First-principles data

LaFeRhSi2 in P4/nmm | r2SCAN | B_0: 117 GPa
Rh2CuTe4 in C2/m, #12 | r2SCAN | B_0: 75 GPa
Al2Zr4S in C2/m, #12 | r2SCAN | B_0: 119 GPa
AuCaP in P63/mmc, #194 | r2SCAN | B_0: 78 GPa